Simulation summary

* VTaGe (space group Imma), -2.4% [100] uniaxial strain, lateral dimensions fixed: PBEsol mean density of states in a window of roughly ±0.2 eV centred on EF 0.689 states/eV per atom, strain energy per atom 8.561 meV/atom, uniaxial normal stress (compression negative) -8.099 GPa
* Zr3SSe2Te3 (space group P3m1): rev-vdW-DF2 mean density of states in a window of roughly ±0.2 eV centred on EF 0.267 states/eV per atom
* SnAlAu2Ba (space group P4/nmm), external pressure of 1 GPa: TM mean density of states in a window of roughly ±0.2 eV centred on EF 0.565 states/eV per atom
* CoFeLa (space group Imma): r2SCAN mean density of states in a window of roughly ±0.2 eV centred on EF 0.803 states/eV per atom, spin polarisation in the vicinity of the Fermi level -47.69 %, maximum spin magnetic moment on a single atom 2.668 μB
* Al5SeS4 (space group Immm): HSE06 mean density of states in a window of roughly ±0.2 eV centred on EF 0.358 states/eV per atom
* L12 Pt3Fe, +1.6% (001) biaxial strain, out-of-plane dimension fixed: SCAN+rVV10 (remark: not the ground state) mean density of states in a window of roughly ±0.2 eV centred on EF 0.809 states/eV per atom, average electron speed at the Fermi level 4.159 10⁵ m/s, spin polarisation in the vicinity of the Fermi level -18.72 %, maximum spin magnetic moment on a single atom 3.541 μB, strain energy per atom 12.10 meV/atom, direction-averaged in-plane stress σip (positive for tension) 8.756 GPa [measured: unstrained Pt3Fe (Cu3Au type, Pm-3m): ordered moment 3.3 μB (for Fe, 0 K, saturation moment)]
* VTe2 (space group R3m): optPBE-vdW mean density of states in a window of roughly ±0.2 eV centred on EF 0.286 states/eV per atom, average electron speed at the Fermi level 1.718 10⁵ m/s, spin polarisation in the vicinity of the Fermi level -35.51 %, maximum spin magnetic moment on a single atom 1.025 μB
* Ni4HfMg (space group F-43m): LDA mean density of states in a window of roughly ±0.2 eV centred on EF 0.646 states/eV per atom
* Ga2Ni3IrCo2 (space group P-4m2), ε_biax = +1.5% in the (001) plane: AM05 mean density of states in a window of roughly ±0.2 eV centred on EF 1.017 states/eV per atom, spin polarisation in the vicinity of the Fermi level -57.50 %, maximum spin magnetic moment on a single atom 1.520 μB
* InCoTiHf (space group P4mm), +2% [110] uniaxial strain, lateral dimensions fixed: r2SCAN mean density of states in a window of roughly ±0.2 eV centred on EF 0.827 states/eV per atom, average electron speed at the Fermi level 2.539 10⁵ m/s, spin polarisation in the vicinity of the Fermi level 11.42 %, maximum spin magnetic moment on a single atom 1.302 μB
* PbGe3Se6 (space group Pm), shear strain of +4.5% between the [100] and [010] directions: rev-vdW-DF2 (remark: doubtful: it relaxed to a cell whose proportions differ from the given one's by over 8%) mean density of states in a window of roughly ±0.2 eV centred on EF 0.416 states/eV per atom, strain energy per atom 2.583 meV/atom, tangential stress 0.837 GPa
* AuZrMg2 (space group I4/mmm), in the unit cell of Mg2ZrCu: HSE06 mean density of states in a window of roughly ±0.2 eV centred on EF 0.465 states/eV per atom
* Zr3Co2Cu (space group P4/mmm): LDA mean density of states in a window of roughly ±0.2 eV centred on EF 0.987 states/eV per atom
* TlRhFeZr (space group F-43m): LDA mean density of states in a window of roughly ±0.2 eV centred on EF 0.333 states/eV per atom, average electron speed at the Fermi level 2.621 10⁵ m/s
* Cu2PtSc2 (space group I4/mmm): LDA mean density of states in a window of roughly ±0.2 eV centred on EF 0.401 states/eV per atom
* Sn5SiC4 (space group R3m), external pressure of 2 GPa: rev-vdW-DF2 (remark: doubtful: the k-mesh, or the interpolation on it, may be too coarse) mean density of states in a window of roughly ±0.2 eV centred on EF 0.384 states/eV per atom
* Fe3MnHf4 (space group P4/mmm): revTPSS mean density of states in a window of roughly ±0.2 eV centred on EF 0.468 states/eV per atom, spin polarisation in the vicinity of the Fermi level -39.80 %, maximum spin magnetic moment on a single atom 0.468 μB
* Al2Mo5C2N (space group R-3m), external pressure of 15 GPa: LDA mean density of states in a window of roughly ±0.2 eV centred on EF 0.887 states/eV per atom
* RuNb3CrN5 (space group Imm2): PBEsol mean density of states in a window of roughly ±0.2 eV centred on EF 0.466 states/eV per atom, spin polarisation in the vicinity of the Fermi level 20.78 %, maximum spin magnetic moment on a single atom 2.466 μB
* Pd2Ir5W (space group Fmmm), in the unit cell of WPt5Pd2: PBEsol mean density of states in a window of roughly ±0.2 eV centred on EF 0.948 states/eV per atom
* Re2YLaCSi2 (space group Cm): HSE06 mean density of states in a window of roughly ±0.2 eV centred on EF 0.418 states/eV per atom
* Bi2O2Te (space group I4/mmm), ε_biax = +2.4% in the (100) plane: HSE06 mean density of states in a window of roughly ±0.2 eV centred on EF 0.026 states/eV per atom
* TiHfCSi (space group R3m): TPSS mean density of states in a window of roughly ±0.2 eV centred on EF 0.410 states/eV per atom, average electron speed at the Fermi level 4.743 10⁵ m/s
* GaLi2Ca (space group Fm-3m): HSE06 mean density of states in a window of roughly ±0.2 eV centred on EF 0.555 states/eV per atom, average electron speed at the Fermi level 4.778 10⁵ m/s, G_Hill 13.84 GPa, polycrystalline Young's modulus (Hill) 36.02 GPa, Poisson's ratio (Hill) 0.301, speed of sound (longitudinal, polycrystalline) 4.362 km s⁻¹